Computed values

crystal, symmetry, case, expt., theory, remark, CBM depth below vacuum [eV]
α-gallium telluride, -, "sheet, 2-layer", -, HSE06@PBE, -, 3.42
MgCdZn2Te4(010) surface, Cm, slab thickness = 4.4 Å, -, PBE0@PBE, -, 2.51
Sn2Ge2Se3S5, -, sheet, -, PBE+D3(BJ), doubtful, 5.79
zinc telluride, -, "(10-10) film, thickness ≈ 7 Å", -, AM05, -, 3.33
Sc3InAlN5(110) surface, I4mm, slab thickness = 6.7 Å, -, DFT (PBEsol), -, 2.91
KO3Cl, -, "(010) film, thickness ≈ 8 Å", -, r2SCAN meta-GGA, -, 1.39
GaAlNAs(11-20) surface, P3m1, slab thickness = 3.6 Å, -, DFT (PBE), -, 3.05
2H-gallium phosphide(10-10) surface, -, slab thickness = 10.1 Å, GaP (F-43m): electron affinity 4 eV (300 K), PBE+D3(BJ), -, 3.70
thortveitite (scandium disilicate), -, "(110) surface, slab thickness = 15.2 Å", -, DFT (PBEsol), -, 3.14
CuGaSeTe(010) surface, Cc, slab thickness = 12.5 Å, -, DFT (PBE), -, 4.15
WSeTe, P63mc, "sheet, 1 monolayer", -, HSE06 hybrid DFT, doubtful, 3.00
Sn2Ge3S2Te3, Cm, "(010) surface, 6.2 Å film", -, DFT (PBEsol), -, 4.21
GeSiO4(110) surface, I41md, slab thickness = 4.3 Å, -, PBEsol+D3(BJ), -, 5.44
orthorhombic arsenic, -, "sheet, 1 monolayer", -, DFT-LDA, -, 4.13
MgS, P63mc, "(10-10) surface, 3.5 Å film", -, DFT (PBEsol), -, 3.65
TiSnPtSe6, Cm, "sheet, 2-layer", -, r2SCAN meta-GGA, -, 4.96
chromium thiophosphate, C2/m, "sheet, 1 monolayer", -, rev-vdW-DF2, -, 5.19
InScN2(11-20) surface, P3m1, slab thickness = 7.1 Å, -, AM05, -, 2.88
HgZnSeTe(11-20) surface, R3m, slab thickness = 4.3 Å, -, HSEsol, -, 3.62
MgPb3I8, P2/m, "sheet, 1 monolayer", -, PBE+D3(BJ), -, 3.51
stishovite (SiO2), P42/mnm, "(001) surface, 9.4 Å film", "SiO2 (amorphous): electron affinity 0.9 eV (300 K, approximate)", DFT (PBEsol), -, 4.24
pyrite-type HAlO2(001) surface, -, slab thickness = 11.9 Å, -, DFT (PBE), -, 2.65
In2GaAlSb4(010) surface, Cm, slab thickness = 6.8 Å, -, r2SCAN meta-GGA, -, 4.52
TiMoN2O2, C2/m, "(001) surface, 18.9 Å film", -, optB88-vdW, -, 5.20